Computed values

With r2SCAN+rVV10, we obtain for a surface Co atom (bonded to 9 Co, and to Mo of the adsorbate; 0.2 Å below the adsorbate-free surface's top heavy atom) beside the adsorbed product of the step MoOCl4 → MoOCl3* + Cl* on bare Co(0001) (coverage 1.19 per nm²) (remark: the product may have lower forms) a smallest bonded Co–Co distance of 2.28 Å, a length of the longest cobalt–cobalt bond of 2.57 Å and a surface–adsorbate Co–Mo bond length of 2.23 Å.